Calculated properties

Formula  Space group  System  Method  Result
ScLuY2O6  P21/c  (010) slab, 8.2 Å film  PBEsol  E_vac − E_VBM 5.58 eV
Ti5O2  -  (001) film, about 8 Å thick, with Zr for the outermost Ti  HSE06  calculated energy band gap 0.00 eV